Computed values

With r2SCAN meta-GGA, we obtain for the neutral V_In defect (site 4 of 4) in Ga3In4As6Sb in R3m (42-atom simulation cell) an avg. 1NN radial relaxation around the defect (+ outward, − inward) of -0.284 Å and a maximum atomic displacement in the host lattice of 0.315 Å.

With r2SCAN+rVV10, we obtain for a neutral Se vacancy (site 5 of 8) in Nb2WMoSe8 in P1 (24-atom cell) an avg. 1NN radial relaxation around the defect (+ outward, − inward) of -0.116 Å and a maximum atomic displacement in the host lattice of 0.147 Å.

Calculations on the neutral V_Nb defect (site 2 of 2) in Al12WNb2Ti in Cmm2 (48-atom simulation cell) with r2SCAN meta-GGA yield an avg. 1NN radial relaxation around the defect (+ outward, − inward) of -0.034 Å and a maximum atomic displacement in the host lattice of 0.121 Å.

With r2SCAN meta-GGA, we obtain for the neutral Cr_Zr defect (site 1 of 4) in CrZr7N8 in R-3m (48-atom simulation cell) an avg. 1NN radial relaxation around the defect (+ outward, − inward) of -0.093 Å and a maximum atomic displacement in the host lattice of 0.095 Å.

Calculations on the neutral V_Se defect in Mo3WS6Se2 in Imm2 (24-atom simulation cell) with r2SCAN+D3(BJ) yield an avg. 1NN radial relaxation around the defect (+ outward, − inward) of -0.062 Å and a maximum atomic displacement in the host lattice of 0.072 Å.

With r2SCAN meta-GGA, we obtain for a neutral Sb-on-As antisite (5-fold site) in La2Ir4SbAs3 in P-4m2 (30-atom cell) an avg. 1NN radial relaxation around the defect (+ outward, − inward) of 0.111 Å and a maximum atomic displacement in the host lattice of 0.115 Å.

With HSE06 hybrid DFT, we obtain for the neutral Sc_Fe defect in Fe2BiScO6 in Amm2 (30-atom simulation cell) (remark: not the ground state) an avg. 1NN radial relaxation around the defect (+ outward, − inward) of 0.083 Å and a maximum atomic displacement in the host lattice of 0.174 Å.

With r2SCAN meta-GGA, we obtain for the neutral Y_Cu defect in CuY3O in Cmcm (30-atom simulation cell) an avg. 1NN radial relaxation around the defect (+ outward, − inward) of 0.174 Å and a maximum atomic displacement in the host lattice of 0.195 Å.

Calculations on the neutral In_Ga defect (site 4 of 5) in Al2Ga5InP8 in Pm (32-atom simulation cell) with r2SCAN meta-GGA yield an avg. 1NN radial relaxation around the defect (+ outward, − inward) of 0.122 Å and a maximum atomic displacement in the host lattice of 0.143 Å.

Calculations on the neutral Se_Te defect (site 3 of 5) in Zn5CdSeTe5 in P3m1 (36-atom simulation cell) with r2SCAN meta-GGA yield an avg. 1NN radial relaxation around the defect (+ outward, − inward) of -0.137 Å and a maximum atomic displacement in the host lattice of 0.147 Å.

Calculations on the neutral V_Ag defect in Cu2Ag in Fd-3m (24-atom simulation cell) with r2SCAN meta-GGA yield an avg. 1NN radial relaxation around the defect (+ outward, − inward) of -0.014 Å and a maximum atomic displacement in the host lattice of 0.080 Å.

With r2SCAN meta-GGA, we obtain for the neutral V_Sc defect in CoIrSc2 in P4/mmm (32-atom simulation cell) an avg. 1NN radial relaxation around the defect (+ outward, − inward) of 0.031 Å and a maximum atomic displacement in the host lattice of 0.106 Å.

Calculations on a neutral Mg-on-Zn antisite (site 5 of 5) in MgZn5S2Se4 in Cm (24-atom cell) with r2SCAN meta-GGA yield an avg. 1NN radial relaxation around the defect (+ outward, − inward) of 0.074 Å and a maximum atomic displacement in the host lattice of 0.094 Å.

With DFT (PBEsol), we obtain for the neutral V_W defect (site 2 of 3) in W3Ti2C2N3 in P3m1 (40-atom simulation cell) an avg. 1NN radial relaxation around the defect (+ outward, − inward) of 0.087 Å and a maximum atomic displacement in the host lattice of 0.533 Å.

With r2SCAN meta-GGA, we obtain for the neutral Pt_Zr defect in PtV3Zr2 in P63/mmc (36-atom simulation cell) an avg. 1NN radial relaxation around the defect (+ outward, − inward) of -0.026 Å and a maximum atomic displacement in the host lattice of 0.076 Å.

Calculations on the neutral V_Au defect (9-fold site) in Ga2Au6Sr in C2/m (36-atom simulation cell) with r2SCAN meta-GGA yield an avg. 1NN radial relaxation around the defect (+ outward, − inward) of -0.044 Å and a maximum atomic displacement in the host lattice of 0.427 Å.

Calculations on the neutral V_Ga defect (site 2 of 7) in AlGa7Se8 in P3m1 (48-atom simulation cell) with r2SCAN+D3(BJ) yield an avg. 1NN radial relaxation around the defect (+ outward, − inward) of -0.592 Å and a maximum atomic displacement in the host lattice of 1.210 Å.

Calculations on the neutral Al_In defect (site 3 of 5) in Al3In5As4Sb4 in R3m (64-atom simulation cell) with r2SCAN meta-GGA yield an avg. 1NN radial relaxation around the defect (+ outward, − inward) of -0.132 Å and a maximum atomic displacement in the host lattice of 0.164 Å.

With r2SCAN+rVV10, we obtain for the neutral V_Se defect (site 1 of 4) in ReTa3Se8 in Imm2 (24-atom simulation cell) an avg. 1NN radial relaxation around the defect (+ outward, − inward) of -0.052 Å and a maximum atomic displacement in the host lattice of 0.070 Å.

With r2SCAN meta-GGA, we obtain for a neutral V vacancy (next to 6 Cr, 2 Ru and 6 V) in V4Cr3Ru in Pmmm (32-atom cell) an avg. 1NN radial relaxation around the defect (+ outward, − inward) of -0.025 Å and a maximum atomic displacement in the host lattice of 0.059 Å.

With DFT (PBEsol), we obtain for a neutral C vacancy (site 6 of 8) in ZrSiC2 in P3m1 (48-atom cell) (remark: doubtful: the result may have an error that comes from the set-up or the analysis) an avg. 1NN radial relaxation around the defect (+ outward, − inward) of 0.165 Å.

With r2SCAN meta-GGA, we obtain for the neutral V_Hf defect (12-fold site) in NiFeHf6 in C2/m (32-atom simulation cell) an avg. 1NN radial relaxation around the defect (+ outward, − inward) of 0.037 Å and a maximum atomic displacement in the host lattice of 0.217 Å.

With r2SCAN+D3(BJ), we obtain for the neutral V_Pt defect (next to 2 S, 2 Se and 2 Te) in Pt5S4Se3Te3 in P1 (30-atom simulation cell) (remark: doubtful: the cell, or its vacuum, may be too small for this result) an avg. 1NN radial relaxation around the defect (+ outward, − inward) of 0.066 Å and a maximum atomic displacement in the host lattice of 0.453 Å.

With r2SCAN meta-GGA, we obtain for the neutral Si_Mo defect in MoSi in P4/nmm (32-atom simulation cell) an avg. 1NN radial relaxation around the defect (+ outward, − inward) of 0.017 Å and a maximum atomic displacement in the host lattice of 0.064 Å.

Calculations on the neutral V_Ir defect in ZnIr2Cr in P4/mmm (32-atom simulation cell) with r2SCAN meta-GGA yield an avg. 1NN radial relaxation around the defect (+ outward, − inward) of -0.015 Å and a maximum atomic displacement in the host lattice of 0.106 Å.

Calculations on the neutral v_O defect (site 4 of 6) in VRb3CO8 in Cm (26-atom simulation cell) with HSE06 hybrid DFT yield an avg. 1NN radial relaxation around the defect (+ outward, − inward) of -0.226 Å and a maximum atomic displacement in the host lattice of 0.400 Å.

Calculations on a neutral Mg-on-Ga antisite in MgPdGa in P-6m2 (36-atom cell) with r2SCAN meta-GGA yield an avg. 1NN radial relaxation around the defect (+ outward, − inward) of 0.072 Å and a maximum atomic displacement in the host lattice of 0.072 Å.

With r2SCAN+D3(BJ), we obtain for the neutral V_W defect (next to 1 S and 5 Se) in W3TaS3Se5 in Pm (24-atom simulation cell) an avg. 1NN radial relaxation around the defect (+ outward, − inward) of 0.028 Å and a maximum atomic displacement in the host lattice of 0.488 Å.

With DFT (PBEsol), we obtain for a neutral Zn vacancy (site 1 of 2) in Zr5Zn2Sn in Fmmm (32-atom cell) an avg. 1NN radial relaxation around the defect (+ outward, − inward) of 0.015 Å and a maximum atomic displacement in the host lattice of 0.293 Å.

Calculations on the neutral V_Si defect (site 1 of 4) in CSi7 in P-4m2 (32-atom simulation cell) with r2SCAN meta-GGA yield an avg. 1NN radial relaxation around the defect (+ outward, − inward) of -0.203 Å and a maximum atomic displacement in the host lattice of 0.246 Å.

Calculations on the neutral Ru_P defect in FeRuCaP2 in I-4m2 (25-atom simulation cell) with DFT (PBEsol) yield an avg. 1NN radial relaxation around the defect (+ outward, − inward) of 0.035 Å and a maximum atomic displacement in the host lattice of 0.046 Å.

Calculations on a neutral V vacancy (site 1 of 3) in V10Si6C in P-31m (34-atom cell) with r2SCAN meta-GGA yield an avg. 1NN radial relaxation around the defect (+ outward, − inward) of -0.086 Å and a maximum atomic displacement in the host lattice of 0.105 Å.